DFT results

compound, symmetry, method, result
Li8Rh4O11, "P1, no. 1", r2SCAN, Rh 4d PDOS per atom integrated over occupied states 7.2; Rh 4d-band center vs. EF (occupied states) -3.26 eV; O 2p PDOS per atom integrated over occupied states 5.0; O 2p-band center vs. EF (occupied states) -3.84 eV
C9H13NO6, P21, r2SCAN+rVV10, C 2p PDOS per atom integrated over occupied states 2.5; band center ε_2p − E_VBM of occupied C states -4.84 eV; H 1s PDOS per atom integrated over occupied states 0.7; band center ε_1s − E_VBM of occupied H states -4.99 eV; O 2p PDOS per atom integrated over occupied states 4.6; band center ε_2p − E_VBM of occupied O states -3.46 eV
Lu3Os4Si13, "Pm-3n, no. 223", r2SCAN, Lu 5d PDOS per atom integrated over occupied states 2.2; Lu 5d-band center vs. EF (occupied states) -3.36 eV; Lu 4f PDOS per atom integrated over occupied states 14; Lu 4f-band center vs. EF (occupied states) -4.86 eV; Os 5d PDOS per atom integrated over occupied states 7.3; Os 5d-band center vs. EF (occupied states) -3.26 eV
C5H5NS, "P21/c, no. 14", r2SCAN+rVV10, S 3p PDOS per atom integrated over occupied states 4.4; band center ε_3p − E_VBM of occupied S states -1.30 eV